First-principles data

Within transition-state theory on r2SCAN+rVV10, the reaction Hf(NMe2)4 → Hf(NMe2)3* + NMe2* (Hf(NMe2)4 = tetrakis(dimethylamido)hafnium) at a full inhibitor layer of acetic acid (bound by AcOH → C2H3O2* + ½ H2; 7.6 per nm²), less one molecule per cell, on bare (0001) face of ruthenium (in-plane cell area 1.57 nm², pressure of the gas 10 Pa) (remark: not checked against measurements; a surface atom is drawn up, over an unknown barrier; from a constrained structure, not a true saddle; the final products' energy is unknown; with estimated vibrations) is found to have a log10 of the net rate per site in s⁻¹ at 150 °C, ignoring competing reactions of -56.1, a log10 of the net rate per site in s⁻¹ at 250 °C, ignoring competing reactions of -46.7 and a log10 of the net rate per site in s⁻¹ at 350 °C, ignoring competing reactions of -40.2.

Within transition-state theory on r2SCAN+rVV10, the reaction O-[C5H13O2Si]* + Hf(MeCp)2Me(OMe) → O-Hf(MeCp)2(OMe)* + [C5H13O2Si]Me (Hf(MeCp)2Me(OMe) = methoxo(methyl)bis(methylcyclopentadienyl)hafnium) at a full inhibitor layer of trimethoxy(propyl)silane (bound by Si(nPr)(OMe)3 + H* → SiC5H13O2* + CH4O; 2.8 per nm²) on amorphous SiO2 with 4.1 OH per 100 Å² of surface (in-plane cell area 1.45 nm², pressure of the gas 10 Pa) (remark: not checked against measurements; from a constrained structure, not a true saddle; one patch of a glass that a learned potential made; the final products' energy is unknown; the slab has a lower form; with estimated vibrations) is found to have a log10 of the net rate per site in s⁻¹ at 150 °C, ignoring competing reactions of -40.8, a log10 of the net rate per site in s⁻¹ at 250 °C, ignoring competing reactions of -33.8 and a log10 of the net rate per site in s⁻¹ at 350 °C, ignoring competing reactions of -28.9.

The reaction Hf(NMe2)4 → C8H23HfN4* + H* (by C-H scission; Hf(NMe2)4 = tetrakis(dimethylamido)hafnium) at a full inhibitor layer of pyridine (bound by pyridine → C5H4N* + ½ H2; 4.7 per nm²) on bare W(110) (1.48 nm² cell, gas at 10 Pa) was studied in transition-state theory on rev-vdW-DF2//r2SCAN+rVV10 (remark: not checked against measurements; assumes that the H is carried off; the inhibitors move aside, over an unknown barrier; with estimated vibrations), where its log10 of the net rate per site in s⁻¹ at 150 °C, ignoring competing reactions equals -26.4, its log10 of the net rate per site in s⁻¹ at 250 °C, ignoring competing reactions equals -22.7 and its log10 of the net rate per site in s⁻¹ at 350 °C, ignoring competing reactions equals -20.1.

The reaction APTES → SiC9H23NO3* (in which the surface's N-Si bond parts; APTES = (3-aminopropyl)triethoxysilane) on amorphous Si3N4 with surface densities of 4.3 NH2 and 4.3 NH per nm² (in-plane cell area 1.16 nm², pressure of the gas 10 Pa) was studied in transition-state theory on optB88-vdW//r2SCAN+rVV10 (remark: r2SCAN+rVV10 missed its lab check on sticking probabilities; crowded by its periodic images; its edge-sharing tetrahedra may be unusually reactive; one patch of a glass that a learned potential made; other bonds change too; the product can fall back, so it assumes a further step that takes 1 s; the slab has a lower form; with estimated vibrations), where its log10 of the net rate per site in s⁻¹ at 150 °C, ignoring competing reactions equals -3.9, its log10 of the net rate per site in s⁻¹ at 250 °C, ignoring competing reactions equals -3.0, its log10 of the net rate per site in s⁻¹ at 350 °C, ignoring competing reactions equals -2.9 and its log10 of the net rate per site in s⁻¹ at 450 °C, ignoring competing reactions equals -3.9.

The reaction [C2H3O2]* + MoF6 → F* + [C2H3O2]MoF5* at a full inhibitor layer of acetic acid (bound by AcOH + OH* → C2H3O2* + H2O; 5.4 per nm²) on amorphous Al2O3 with 7.2 OH per nm² (1.11 nm² cell, gas at 10 Pa) was studied in transition-state theory on HSE06-D3(BJ)//r2SCAN+rVV10 (remark: not checked against measurements; from a constrained structure, not a true saddle; one patch of a glass that a learned potential made; other bonds change too; the constraint may raise the top; the product can fall back, so it assumes a further step that takes 1 s; the reference layer relaxed to a lower form; the slab has a lower form; with estimated vibrations), where its log10 of the net rate per site in s⁻¹ at 250 °C, ignoring competing reactions equals -27.5, its log10 of the net rate per site in s⁻¹ at 400 °C, ignoring competing reactions equals -24.6 and its log10 of the net rate per site in s⁻¹ at 550 °C, ignoring competing reactions equals -22.7.

Within transition-state theory on HSE06-D3(BJ)//r2SCAN+rVV10, the reaction Ru(tmm)(CO)3 → Ru(tmm)(CO)2* + CO (Ru(tmm)(CO)3 = tricarbonyl(trimethylenemethane)ruthenium) at a full inhibitor layer of acetylacetone (enol) (bound by Hacac + OH* → C5H7O2* + H2O; 3.3 per nm²), less one molecule per cell, on amorphous HfO2 with 6.7 OH per nm² (1.19 nm² cell, gas at 10 Pa) (remark: not checked against measurements; from a constrained structure, not a true saddle; one patch of a glass that a learned potential made; with estimated vibrations) is found to have a log10 of the net rate per site in s⁻¹ at 150 °C, ignoring competing reactions of -23.2, a log10 of the net rate per site in s⁻¹ at 250 °C, ignoring competing reactions of -18.9 and a log10 of the net rate per site in s⁻¹ at 350 °C, ignoring competing reactions of -15.9.